Calculations on BaMgSe$_{2}$ (space group No. 63) with DFT-HSE06 yield a formation energy from the elements of -1.83 eV/atom.
Calculations on AsSCl (space group P3m1) with r²SCAN+D3(BJ) yield a formation energy from the elements of -0.43 eV/atom.
Calculations on B$_{4}$ScY (space group No. 47) (periodic 1/1 multilayer) with vdW-DF2 yield a formation energy from the elements of -0.60 eV/atom.
Calculations on Nb4B2SnTe (space group P-6m2) with SOGGA yield a formation energy from the elements of -0.54 eV/atom.
With MACE-MPA-0 (machine-learned potential), we obtain for ordered Hg$_{0.25}$Zn$_{0.75}$S$_{0.5}$Se$_{0.5}$ (space group No. 35) a formation energy from the elements of -0.60 eV/atom.
With DFT-PBEsol, we obtain for Sc2CuIn (space group P4/mmm) a formation energy from the elements of -0.39 eV/atom.
Calculations on La2Br4ICl (space group Amm2) with DFT-r2SCAN yield a formation energy from the elements of -2.40 eV/atom.
With BEEF-vdW, we obtain for In$_{5}$Zn (space group No. 12) (remark: doubtful: it includes the strain energy of another functional's geometry) a formation energy from the elements of 0.09 eV/atom.
Calculations on BFS (space group No. 156) with RPA@r²SCAN yield a formation energy from the elements of -1.62 eV/atom.
With r²SCAN+SOC, we obtain for Al$_{5}$Ga (space group No. 187) a formation energy from the elements of 0.06 eV/atom.
Calculations on ordered Sr$_{0.5}$Ca$_{0.5}$SnO$_{3}$ (space group No. 44) with r²SCAN+D3(BJ) yield a formation energy from the elements of -2.54 eV/atom.
With MS0, we obtain for Li$_{5}$PTe (space group No. 123) a formation energy from the elements of -0.84 eV/atom.
With MACE-MPA-0 (machine-learned potential), we obtain for LiSTl (space group No. 156) a formation energy from the elements of -0.75 eV/atom.
Calculations on CCo$_{2}$ (space group No. 58) with optB86b-vdW yield a formation energy from the elements of 0.04 eV/atom. In the lab, it shows a formation enthalpy of 16.8 kJ/mol, or 0.058 eV/atom (298 K).
With DFT-PBEsol, we obtain for Al$_{2}$In$_{3}$N$_{4}$Sb (space group No. 160) a formation energy from the elements of -0.34 eV/atom.
Calculations on BrHfI$_{5}$Rb$_{2}$ (space group No. 107) with r²SCAN+SOC yield a formation energy from the elements of -1.62 eV/atom.
Calculations on CGaNW (space group No. 156) with RPA@r²SCAN yield a formation energy from the elements of 0.18 eV/atom.
Calculations on BaPtS$_{6}$ (space group No. 2) with vdW-DF-cx (remark: doubtful: it includes the strain energy of another functional's geometry) yield a formation energy from the elements of -0.67 eV/atom.
Calculations on ordered CdS$_{0.6}$Se$_{0.2}$Te$_{0.2}$ (space group No. 160) with MS-PBEl yield a formation energy from the elements of -0.54 eV/atom.
With HSE06+D3(BJ), we obtain for GeS$_{6}$TiZr (space group No. 156) a formation energy from the elements of -1.26 eV/atom.
With DFT (LDA), we obtain for AuBa$_{2}$Cu$_{2}$ (space group No. 166) (remark: doubtful: it includes the strain energy of another functional's geometry) a formation energy from the elements of -0.13 eV/atom.
Calculations on BaCa2Sb2 (space group P-3m1) with DFT (LDA) yield a formation energy from the elements of -1.10 eV/atom.
Calculations on F$_{2}$O$_{6}$P$_{2}$Zr (space group No. 164) with TPSS (remark: doubtful: it includes the strain energy of another functional's geometry) yield a formation energy from the elements of -2.74 eV/atom.
With PET-MAD-S 1.6 (machine-learned potential), we obtain for Pb$_{5}$SnTe$_{6}$ (space group No. 12) a formation energy from the elements of -0.48 eV/atom.
With DFT (LDA), we obtain for Ba$_{2}$S$_{2}$Se$_{2}$Zr (space group No. 139) (remark: doubtful: it includes the strain energy of another functional's geometry) a formation energy from the elements of -2.11 eV/atom.
With DFT-HSE06, we obtain for CdNiSi$_{2}$Y (space group No. 119) a formation energy from the elements of -0.50 eV/atom.
Calculations on AgAl$_{2}$AuO$_{4}$ (space group No. 187) with PBEsol+D3(BJ) (remark: doubtful: it includes the strain energy of another functional's geometry) yield a formation energy from the elements of -1.97 eV/atom.
With DFT-HSE06, we obtain for Al$_{5}$Bi$_{2}$P$_{3}$ (space group No. 160) a formation energy from the elements of -0.33 eV/atom.
With WC, we obtain for ordered LaIn$_{0.5}$Ga$_{0.5}$ (space group No. 225) (remark: doubtful: it includes the strain energy of another functional's geometry) a formation energy from the elements of -0.51 eV/atom.
With BLYP, we obtain for LaNiRuSn$_{2}$ (space group No. 119) (remark: doubtful: it includes the strain energy of another functional's geometry) a formation energy from the elements of -0.26 eV/atom.
Calculations on CuTiZn (space group No. 99) with AM05 (remark: doubtful: it includes the strain energy of another functional's geometry) yield a formation energy from the elements of -0.09 eV/atom.
With PET-OMat-S (machine-learned potential), we obtain for Ba$_{2}$ClN$_{2}$ (space group No. 15) a formation energy from the elements of -1.28 eV/atom.